We ran DFT (LDA) on P_N in Ti4C3N (Pm-3m, cubic) (1 in every 4 substituted) (remark: doubtful: it includes the strain energy of another functional's geometry) and found that its substitution energy is 4.11 eV.